Sc at the Σ11 (113)[1-10] symmetric tilt grain boundary in fcc Rh (substituting for Rh, 2.78 solute atoms per nm²) was studied in PBEsol + Landauer transport (remark: the same calculation in r2SCAN missed its lab check on pure metals' clean boundaries; may not be converged), where its specific resistance added to the clean boundary's equals 0.173 fΩ m², its specific resistance equals 0.375 fΩ m², its mean electron reflection probability equals 46.8 % and its Landauer conductance per area equals 1.248 ×10¹⁵ S/m².